With ωB97M-V//PBE0-D3(BJ), we obtain for the gas-phase reaction WOBr4 + H2 → W(O)HBr3 + HBr (remark: not checked against measurements) a one-step barrier height in enthalpy at 298 K with respect to the free reactants of 109.2 kJ/mol, a single-step Gibbs energy of the transition state relative to separated reactants at 298 K and 1 bar of 144 kJ/mol, a single-step Gibbs energy of the transition state relative to separated reactants at 500 K and 1 bar of 169 kJ/mol and a single-step Gibbs energy of the transition state relative to separated reactants at 700 K and 1 bar of 195 kJ/mol.
With r²SCAN-D4//PBE0-D3(BJ), we obtain for the gas-phase reaction CoI2 + SiH4 → CoHI + SiH3I (remark: not checked against measurements; the saddle lies below the separated products; spin-orbit coupling is treated only roughly; oxidative addition wasn't searched) a one-step barrier height in enthalpy at 298 K with respect to the free reactants of 68.8 kJ/mol.
Calculations on the gas-phase reaction InCl2(NiPr2) → InCl2(NHiPr) + propene with ωB97M(2)//PBE0-D3(BJ) (remark: not checked against measurements) yield an enthalpy of activation, ΔH‡, at T = 298 K for one step of 271.7 kJ/mol.
With ωB97M(2)//PBE0-D3(BJ), we obtain for the gas-phase reaction SbH2(OtBu) → SbH + tBuOH (remark: not checked against measurements; the products need a change of spin) an enthalpy of activation, ΔH‡, at T = 298 K for one step of 190.3 kJ/mol.